[r²SCAN] a-InGaZnO4 (low density, 4.75 g/cc), Zn atom (neighbours O at 1.96, 1.96 and 2.15 Å; H at 1.73 Å; nearest metal Zn at 2.63 Å; 1.73 Å from the defect) at an O vacancy with one H 4.3 Å away (charge +1; as H on metal; the missing O was bonded to 2 In and 1 Ga; the metals nearest to the vacant site are Ga at 1.9 Å, In at 2.4 Å, In at 2.9 Å, Zn at 3.3 Å and Zn at 4.0 Å) (remark: not checked against measurements; a learned potential made the glass; without the cell's charged background, about 0.2 eV higher per unit of positive charge; with the core hole its sign may differ): initial-state Zn 1s binding-energy shift (relative to its element's mean in the defect-free film) = 0.76 eV, initial-state Zn 1s binding-energy shift (relative to the same atom without the defect) = 0.23 eV
[HSE06 on r2SCAN geometries] amorphous gallium zinc oxide with an atomic Ga:Zn ratio of 2:1, O atom (bonded to 1 Ga and 2 Zn; 3.79 Å from the defect) at an O vacancy holding two H (charge +2; as one H on metal and a hydroxyl; the missing O was bonded to 2 Ga and 2 Zn; nearest metals Ga at 1.7 Å, Ga at 2.3 Å, Zn at 2.4 Å, Zn at 2.5 Å and Ga at 3.5 Å) (remark: such values missed their lab check; a learned potential made the glass): quadrupole coupling C_Q of ¹⁷O = 4.46 MHz
[r2SCAN on HSE06 geometries] m-ZrO2, F–F complex (F_{O}–F_{O}), charge +1, spin 1/2, on the O site with 3 Zr at a mean 2.09 Å and the O site with 3 Zr at a mean 2.09 Å, about C1 symmetry, nucleus: Zr with 7 O at 2.05 to 2.25 Å, 3.34 Å from the atom with the most spin (remark: hardly checked against measurements for such a metal; much of the isotropic part may be the PAW potential's error; the isotropic part is numerically unsure by about 3 MHz; the orbital term is left out, and may be large; the isotropic part lacks core polarization; in a test radical the isotropic part was over 25% off the all-electron value): isotropic ⁹¹Zr hyperfine coupling a = -4.37 MHz
[HSE06] corundum (Al2O3), interstitial Fe (Fe_{i}), net spin 1 μB at charge -1 and 2 μB at charge -2 (remark: one charge is never the lowest (negative U); the spin is unsure): mass-weighted displacement ΔQ between the charge states (-1/-2) = 6.23 amu^½ Å, largest displacement of an atom between the charge states (-1/-2) = 0.65 Å
[harmonic transition-state theory on optB88-vdW//rev-vdW-DF2] OH* → H* + O* on D0₂₃-ZrAl3(110), Al termination (remark: the same calculation in rev-vdW-DF2 missed its lab check on barriers): log10 of the forward rate constant in s⁻¹ (200 °C) = 4.8, log10 of the forward rate constant in s⁻¹ (300 °C) = 6.2, log10 of the forward rate constant in s⁻¹ (400 °C) = 7.2, log10 of the backward rate constant in s⁻¹ (300 °C, per site at unit coverages) = 0.4
[DD-PBE0 on HSE06 geometries] wurtzite GaN (No. 186), Ca–Ge complex (Ca_{Ga}–Ge_{Ga}), charge +1, spin 1/2, about C1 symmetry, nucleus: Ga with 4 N at 1.92 to 1.96 Å, 1.96 Å from the atom with the most spin, the lower in isotropic coupling's size of 2 such: quadrupole coupling eQVzz/h of ⁶⁹Ga = 20.6 MHz, net spin on the atom (in its Voronoi cell) = -0.007 electrons
[BEEF-vdW on rev-vdW-DF2 geometries] bare tetragonal SrTiO3(001), SrO-ended, ordered monolayer of the carboxylic acid C9H18O2 (R-COOH → RCOO* + H*, R = octyl, H* on a surface anion), 3.3 molecules per nm², 1 per cell (remark: not checked against measurements): reaction energy per molecule (from the uncoated surface and the gas, negative if favourable) = -2.54 eV
[rev-vdW-DF2//r2SCAN+rVV10] hydroxylated α-cristobalite SiO2(101) (single silanols, 4.9 OH/nm²), reaction O-Sn(NMe2)3* + H2 → O-SnH(NMe2)2* + HNMe2 (co-reactant's ligand exchange; following O-H* + Sn(NMe2)4 → O-Sn(NMe2)3* + HNMe2; the grafted Sn is bonded to one O of the surface), 1.63 nm² cell (remark: not checked against measurements): adsorption energy before reaction (negative if bound) = -0.10 eV, reaction energy (from the separated reactants to the separated products) = 0.01 eV, reaction energy (from the separated reactants to the adsorbed products, before desorption) = -0.56 eV, desorption energy of the gaseous product = 0.56 eV